Calculated properties

Crystal, Space group, Functional, net spin moment [μB per atom]
Rb2BaCl6 (rubidium barium chloride), P-1, r2SCAN+rVV10, 0.00